First-principles data

r2SCAN meta-GGA run on (101) ZrMnGe surface (Pnma) finished: surface energy γ = 2.0 J m⁻²
r2SCAN meta-GGA run on Cu4Hf3O8 (R-3m), NM calculation finished: crystal density = 7.30 g/cm3, cohesive energy = 6.12 eV atom⁻¹
r2SCAN+U run on Ni3TiO5 (C2/m) finished: formation enthalpy = -1.9 eV atom⁻¹
HSE06 hybrid DFT run on soddyite (U2SiO8·2H2O) finished: calculated electronic band gap = 4.1 eV
r2SCAN meta-GGA run on MnCo3 (Fm-3m), (331) surface finished: work function = 4.5 eV
r2SCAN meta-GGA run on Mg4SnB2 (Cm) finished: net magnetization = 0.0 μ_B/atom
r2SCAN meta-GGA run on Na3FeSc2Ir2O9 (R3m) finished: magnetization allowing for noncollinear spins = 0.00 T, net magnetic moment per magnetic atom with unconstrained spin directions = 0.00 μB
r2SCAN meta-GGA run on Cu4Ti3O8 (P2/c) finished: formation enthalpy = -2.2 eV atom⁻¹
r2SCAN+U+rVV10 run on YCoSbO6 (P-1) finished: net magnetization = 0.0 μ_B/atom
r2SCAN meta-GGA run on Fe2AlSn (Pmn2_1) finished: formation enthalpy = 0.1 eV atom⁻¹
r2SCAN meta-GGA run on Fe8Sn (R-3) finished: net magnetization = 2.3 μ_B/atom
r2SCAN+rVV10 run on (10-11) Zn2ScGaS5 surface (R3m) (remark: perhaps lowered by a distortion) finished: surface energy γ = 0.4 J m⁻²
r2SCAN meta-GGA run on MnCo3Ga2 (Cmmm) finished: average volume per atom = 12 Å³/atom
r2SCAN meta-GGA run on ScV2Ge (Cmcm) finished: average volume per atom = 16 Å³/atom
r2SCAN meta-GGA run on Ba2Mg3Sn2 (Cmcm) finished: calculated electronic band gap = 0.0 eV
r2SCAN meta-GGA run on LiAgF6 (R-3), NM calculation finished: calculated minimum direct energy gap = 1.81 eV
r2SCAN meta-GGA run on Ta6Co6Si (P6_3/mmc) finished: compression modulus = 254 GPa
r2SCAN+U run on Cu3BeFe8O16 (C2) finished: average volume per atom = 10 Å³/atom
r2SCAN meta-GGA run on (11-20) Sr4RuO6 surface (R-3c) finished: ionization energy = 2.2 eV
a test of r2SCAN's magnetic order (no splitting calculated) run on FeGa2N3 (Cmc2_1) (remark: not an altermagnet) finished: average altermagnetic spin splitting (HSE06) = 0.000 eV
r2SCAN+U+rVV10 run on Sr3Co2O5Br2 (Ccce) finished: modulus of rigidity = 36 GPa, elastic modulus = 89 GPa
r2SCAN meta-GGA run on Sc5C3As (Cmcm) finished: formation enthalpy = -0.9 eV atom⁻¹
r2SCAN meta-GGA run on AuAlWO6 (C2/m) finished: average volume per atom = 12 Å³/atom
r2SCAN+U run on BiFe2SbO6 (Cm) finished: net magnetization = 0.0 μ_B/atom
HSE06 hybrid DFT run on Si3PCl (Pca2_1) finished: calculated minimum direct energy gap = 2.56 eV
r2SCAN meta-GGA run on Ba2CuCoN2 (P2/c) finished: max. atomic moment = 1.45 μB, saturation magnetisation μ_0M_s = 0.00 T, energy by which FM order is favored over the best competing order = -215 meV per magnetic atom
r2SCAN meta-GGA run on MgZn7Co16S32 (P-43m) finished: compression modulus = 115 GPa
r2SCAN meta-GGA run on Mo3Co2BeC (Fd-3m) finished: modulus of rigidity = 138 GPa, elastic modulus = 351 GPa
HSE06 hybrid DFT run on LiCuMg6O8 (Fm-3m) finished: max. atomic moment = 1.06 μB, saturation magnetisation μ_0M_s = 0.00 T, energy by which FM order is favored over the best competing order = -13.5 meV per magnetic atom
r2SCAN+rVV10 run on (11-23) KHgAs surface (P6_3/mmc) finished: surface energy γ = 0.5 J m⁻²
r2SCAN+rVV10 run on Pt3CTe (Pm) finished: crystal density = 13.47 g/cm3, energy relative to competing phases = 73 meV atom⁻¹, cohesive energy = 5.79 eV atom⁻¹, density of states at the Fermi energy = 0.75 per eV per atom
r2SCAN meta-GGA run on K2Mg2Al2(OH)F11 (P2_12_12_1) finished: formation enthalpy = -3.5 eV atom⁻¹